δ-Pd₂Al₃ (P3̄m1), neutral palladium vacancy, calculated in a cell of 30 atoms
functional: DFT (PBE)
electronic DOS in a window of about ±0.4 eV centered on the Fermi energy: 0.279 states/eV per atom

CoCuSi₂ (Pmc2₁)
functional: MACE-MPA-0 (machine-learned potential)
remark: doubtful: it relaxed to a cell whose proportions differ from the given one's by over 8%
Voigt–Reuss–Hill shear modulus: 56.87 GPa
Young's modulus E in the Hill approximation: 150.4 GPa

ordered MoSe₀.₅Te₁.₅ (Pm), 2D sheet, number of layers: 2
functional: r²SCAN+rVV10
electronic DOS in a window of about ±0.2 eV centered on the Fermi energy: 0.280 states/eV per atom

Mn3Sn (P63/mmc), (0001) surface, 6.4 Å film
functional: DFT (PBEsol)
WF: 4.54 eV

CaMoS2Cl (I-4m2), (100) surface, 7.6 Å film
functional: DFT (PBE)
E_vac − E_CBM: 4.87 eV

LaCu2Si2 (I4/mmm)
functional: DFT (PBEsol)
electronic DOS in a window of about ±0.2 eV centered on the Fermi energy: 0.282 states/eV per atom

InGaAlAs₃(112̄0) surface (P3m1), film thickness 6.2 Å
functional: HSE06@PBE
calculated E_gap: 1.03 eV

MnP-type NiSi (Pnma), (100) surface, 7.7 Å film
functional: PBE+D2
WF: 4.83 eV
experimental value: NiSi (Pnma): work function 4.82 eV

bismuth oxytelluride(101) surface (I4/mmm), film thickness 3.8 Å
functional: DFT (PBE)
E_vac − E_CBM: 3.90 eV

ordered NbAs₁.₅P₀.₅ (Cm)
functional: DFT (PBEsol)
volume per atom: 17.2 Å3/atom

Mg₃GaAlO₆ (R3m), neutral gallium vacancy, calculated in a cell of 44 atoms
functional: DFT (r2SCAN)
net spin magnetic moment per cell: 3 Bohr magnetons
maximum spin magnetic moment on a single atom: 0.609 Bohr magnetons

Sc₃CoC₄(100) surface (Immm), film thickness 6.8 Å
functional: DFT (PBEsol)
E_surf: 2.38 J m⁻²

ordered Zn₀.₂₅Hg₀.₇₅Te (P4̄3m)
functional: MACE-MPA-0 (machine-learned potential)
incompressibility: 36 GPa

Ti₃MoN₂(010) surface (Imm2), film thickness 4.1 Å
functional: DFT (PBEsol)
WF: 3.35 eV

TiSn₂O₆ (C222)
functional: DFT (PBEsol)
volume per atom: 21.8 Å3/atom

InGa₂Al₃N₆ (Cm)
functional: HSE06@PBE
calculated largest gap near E_F: 3.373 eV
calculated ε(lowest unoccupied) − ε(highest occupied): 3.373 eV